First-principles data

Formula	Case	Method	Remark	Chemisorption or physisorption energy (negative if bound) [eV]
HI(ads) on Mo(110) with an initial acetylacetonate coverage of 2.3 per nm²	1.75 nm² cell, acac: acetylacetonate	r2SCAN+rVV10//rev-vdW-DF2	the same calculation in rev-vdW-DF2 missed its lab check on clean surfaces; the layer has a lower arrangement that the search missed	-0.52
MoO2Cl2 adsorbate on the silicon-terminated (110) face of Mo3Si already covered by 8.9 additional silicon atoms per square nanometer	periodic surface cell of 1.35 square nanometres	rev-vdW-DF2	this method missed its lab check on clean surfaces; an adsorbed state may be short-lived	-2.54
Al(CH3)3 adsorbed on Ru(10-15) precovered with 7.4 CH3 per nm²	1.35 nm² cell	rev-vdW-DF2	this method missed its lab check on clean surfaces; a bond is so stretched that an adsorbate may be little more than its pieces; the layer rearranges into a higher form than its reference, and a lower one may exist; an adsorbed state may be short-lived	-1.17